Compound & Space group & Case & Theory & Remark & Electronic density of states near the Fermi level (within about 0.2 eV) [states/eV per atom] \\
\hline
Heusler YAu$_{2}$In & Fm$\bar{3}$m & (110) surface, 4.9 Å film & GGA-PBEsol & doubtful & 0.601 \\